Computed values

We ran PET-MAD (a learned potential) on a Σ13(320) grain boundary in Cu and found that its boundary energy is 0.831 J/m² and its excess volume is 0.247 Å.
When a Σ17(334) grain boundary in Mo is calculated with PET-MAD (a learned potential), the boundary energy is 1.80 J/m² and the excess volume is 0.150 Å.